Simulation summary

Task: estimate the HSE06 on r²SCAN geometries result for an O atom (bonded to 1 Ga and 2 Zn; 3.50 Å from the defect) at interstitial H (charge +1; as a hydroxyl; nearest metals Ga at 2.5 Å, Zn at 2.5 Å, Zn at 2.7 Å, Ga at 2.8 Å and Ga at 3.0 Å) in InGaZnO4 in the amorphous phase (remark: such values missed their lab check; a learned potential made the glass; includes a lasting rearrangement of the glass).
Answer: ¹⁷O quadrupolar coupling constant C_Q -3.07 MHz